First-principles data

* LiLa$_{3}$SnTe$_{3}$(22-1) surface (space group Cc, monoclinic): r²SCAN+rVV10 surface energy 0.71 J/m²
* MoSn15Ge16Si31As (space group P1), (010) surface: r²SCAN surface energy 0.95 J/m²